First-principles data

## amorphous HfO2 with 6.7 F per nm², reaction F* + Hf(MeCp)2Me(OMe) → OMe* + Hf(MeCp)2MeF (Hf(MeCp)2Me(OMe) = methoxo(methyl)bis(methylcyclopentadienyl)hafnium), 1.19 nm² cell, gas at 10 Pa
transition-state theory on ωB97M-V//r2SCAN+rVV10 results
remark: r2SCAN+rVV10 missed its lab check on sticking probabilities; one patch of a glass that a learned potential made; the saddle may be that of another motion; the slab has a lower form
log10 of the net rate per site in s⁻¹, ignoring competing reactions (150 °C): -1.5
log10 of the net rate per site in s⁻¹, ignoring competing reactions (250 °C): 2.5
log10 of the net rate per site in s⁻¹, ignoring competing reactions (350 °C): 3.8
log10 of the net rate per site in s⁻¹, ignoring competing reactions (450 °C): 3.3